- ScZr2SnC (P4/mmm): r²SCAN electron occupation of the 3d subshell per scandium atom 1.9, band center ε_3d − E_F of occupied Sc states -2.43 eV, electron occupation of the 4d subshell per zirconium atom 3.1, band center ε_4d − E_F of occupied Zr states -2.61 eV, electron occupation of the 5s subshell per tin atom 1.3, band center ε_5s − E_F of occupied Sn states -8.47 eV
- KDy(C2O4)(SO4)·H2O (P21/c): r²SCAN+rVV10 electron occupation of the 2p subshell per carbon atom 1.8, C 2p-band center vs. VBM (occupied states) -6.51 eV, electron occupation of the 3p subshell per sulfur atom 1.2, S 3p-band center vs. VBM (occupied states) -5.88 eV, electron occupation of the 2p subshell per oxygen atom 4.8, O 2p-band center vs. VBM (occupied states) -3.08 eV
- V2Ga (Pnma, no. 62): r²SCAN electron occupation of the 3d subshell per vanadium atom 3.9, band center ε_3d − E_F of occupied V states -1.55 eV, electron occupation of the 4s subshell per gallium atom 1.2, band center ε_4s − E_F of occupied Ga states -7.11 eV, electron occupation of the 4p subshell per gallium atom 2.6, band center ε_4p − E_F of occupied Ga states -2.90 eV
- Cr8Mn (I4/mmm, no. 139): r²SCAN electron occupation of the 3d subshell per chromium atom 5.0, band center ε_3d − E_F of occupied Cr states -2.73 eV, electron occupation of the 3d subshell per manganese atom 5.6, band center ε_3d − E_F of occupied Mn states -3.54 eV
- InWO2 (C2/m, no. 12): r²SCAN+U electron occupation of the 2p subshell per oxygen atom 5.0, band center ε_2p − E_F of occupied O states -5.16 eV
- C30H26F8S2 (P-1, no. 2): r²SCAN+rVV10 electron occupation of the 2p subshell per fluorine atom 5.2, F 2p-band center vs. VBM (occupied states) -7.12 eV
- Ce8CoGa3 (P63mc, no. 186): r²SCAN electron occupation of the 5d subshell per cerium atom 2.4, band center ε_5d − E_F of occupied Ce states -1.63 eV, electron occupation of the 4f subshell per cerium atom 1.1, band center ε_4f − E_F of occupied Ce states -0.52 eV, electron occupation of the 3d subshell per cobalt atom 7.8, band center ε_3d − E_F of occupied Co states -2.42 eV
- zinc-blende CoO (F-43m, no. 216): r²SCAN+U electron occupation of the 3d subshell per cobalt atom 7.2, Co 3d-band center vs. VBM (occupied states) -2.77 eV, electron occupation of the 2p subshell per oxygen atom 5.3, O 2p-band center vs. VBM (occupied states) -3.80 eV
- Zr4NiAg (P4/mcc, no. 124): r²SCAN electron occupation of the 4d subshell per zirconium atom 3.1, band center ε_4d − E_F of occupied Zr states -1.43 eV, electron occupation of the 3d subshell per nickel atom 8.8, band center ε_3d − E_F of occupied Ni states -2.50 eV, electron occupation of the 4d subshell per silver atom 9.7, band center ε_4d − E_F of occupied Ag states -5.79 eV
- Y6FeTe2 (P-62m, no. 189): r²SCAN+rVV10 electron occupation of the 5p subshell per tellurium atom 4.4, band center ε_5p − E_F of occupied Te states -4.45 eV
- C16H19OP (Pc, no. 7): r²SCAN+rVV10 electron occupation of the 2p subshell per carbon atom 3.0, C 2p-band center vs. VBM (occupied states) -3.67 eV, electron occupation of the 1s subshell per hydrogen atom 0.7, H 1s-band center vs. VBM (occupied states) -4.47 eV, electron occupation of the 3p subshell per phosphorus atom 1.8, P 3p-band center vs. VBM (occupied states) -4.40 eV
- Cs2CaNb6Cl18 (R-3, no. 148): r²SCAN+rVV10 electron occupation of the 5p subshell per cesium atom 6.0, Cs 5p-band center vs. VBM (occupied states) -8.33 eV, electron occupation of the 4d subshell per niobium atom 3.8, Nb 4d-band center vs. VBM (occupied states) -3.10 eV, electron occupation of the 3p subshell per chlorine atom 5.4, Cl 3p-band center vs. VBM (occupied states) -4.27 eV
- Sr5Ca2Sn3N2 (Cmmm): r²SCAN electron occupation of the 5s subshell per tin atom 1.7, band center ε_5s − E_F of occupied Sn states -6.80 eV, electron occupation of the 5p subshell per tin atom 3.8, band center ε_5p − E_F of occupied Sn states -1.47 eV, electron occupation of the 2p subshell per nitrogen atom 4.9, band center ε_2p − E_F of occupied N states -1.61 eV
- Ag2PtI6 (P-31m): r²SCAN+rVV10 electron occupation of the 4d subshell per silver atom 9.9, Ag 4d-band center vs. VBM (occupied states) -2.87 eV, electron occupation of the 5d subshell per platinum atom 8.5, Pt 5d-band center vs. VBM (occupied states) -4.17 eV, electron occupation of the 5p subshell per iodine atom 5.2, I 5p-band center vs. VBM (occupied states) -2.48 eV
- CaFeP4O12 (C2/c, no. 15): r²SCAN+U electron occupation of the 3d subshell per iron atom 6.2, Fe 3d-band center vs. VBM (occupied states) -3.09 eV, electron occupation of the 3p subshell per phosphorus atom 1.1, P 3p-band center vs. VBM (occupied states) -7.36 eV, electron occupation of the 2p subshell per oxygen atom 5.0, O 2p-band center vs. VBM (occupied states) -4.73 eV
- Y4SnPSe2 (P2/m, no. 10): r²SCAN+rVV10 electron occupation of the 4d subshell per yttrium atom 2.0, electron occupation of the 5s subshell per tin atom 1.3, band center ε_5s − E_F of occupied Sn states -7.57 eV, electron occupation of the 5p subshell per tin atom 3.2, band center ε_5p − E_F of occupied Sn states -1.82 eV, electron occupation of the 3p subshell per phosphorus atom 4.0
- Fe3Ni6Al (P21/m, no. 11): r²SCAN electron occupation of the 3d subshell per iron atom 6.6, band center ε_3d − E_F of occupied Fe states -3.21 eV, electron occupation of the 3d subshell per nickel atom 8.8, band center ε_3d − E_F of occupied Ni states -2.33 eV, electron occupation of the 3p subshell per aluminum atom 2.6, band center ε_3p − E_F of occupied Al states -4.40 eV
- Ca3LaIr (C2/m, no. 12): r²SCAN electron occupation of the 5d subshell per lanthanum atom 2.5, band center ε_5d − E_F of occupied La states -1.79 eV, electron occupation of the 4f subshell per lanthanum atom 0.2, band center ε_4f − E_F of occupied La states -2.43 eV, electron occupation of the 5d subshell per iridium atom 8.4, band center ε_5d − E_F of occupied Ir states -2.65 eV
- CdZnSeS (R3m, no. 160): r²SCAN electron occupation of the 3p subshell per sulfur atom 5.2, S 3p-band center vs. VBM (occupied states) -2.95 eV
- Hg2SiSe4 (I-4, no. 82): r²SCAN+rVV10 electron occupation of the 5d subshell per mercury atom 10, Hg 5d-band center vs. VBM (occupied states) -6.42 eV, electron occupation of the 3p subshell per silicon atom 2.3, electron occupation of the 4p subshell per selenium atom 4.7, Se 4p-band center vs. VBM (occupied states) -2.44 eV
- Fe3Ni4Pt (Pmma): r²SCAN electron occupation of the 3d subshell per iron atom 6.6, band center ε_3d − E_F of occupied Fe states -3.17 eV, electron occupation of the 3d subshell per nickel atom 8.8, band center ε_3d − E_F of occupied Ni states -2.22 eV, electron occupation of the 5d subshell per platinum atom 9.0, band center ε_5d − E_F of occupied Pt states -4.27 eV
- Cu2CoCl4 (I-42m, no. 121): r²SCAN+U electron occupation of the 3d subshell per copper atom 9.8, Cu 3d-band center vs. VBM (occupied states) -0.75 eV, electron occupation of the 3d subshell per cobalt atom 7.3, Co 3d-band center vs. VBM (occupied states) -4.59 eV, electron occupation of the 3p subshell per chlorine atom 5.6, Cl 3p-band center vs. VBM (occupied states) -4.61 eV
- NbRh6Sn (P4/mmm): r²SCAN electron occupation of the 4d subshell per niobium atom 4.0, band center ε_4d − E_F of occupied Nb states -3.15 eV, electron occupation of the 4d subshell per rhodium atom 8.2, band center ε_4d − E_F of occupied Rh states -2.75 eV, electron occupation of the 5s subshell per tin atom 1.4, band center ε_5s − E_F of occupied Sn states -8.07 eV
- LiAcSbH (P3m1, no. 156): r²SCAN electron occupation of the 6d subshell per actinium atom 2.1, electron occupation of the 5f subshell per actinium atom 0.4, Ac 5f-band center vs. VBM (occupied states) -1.88 eV, electron occupation of the 5s subshell per antimony atom 1.5, Sb 5s-band center vs. VBM (occupied states) -8.12 eV, electron occupation of the 5p subshell per antimony atom 4.0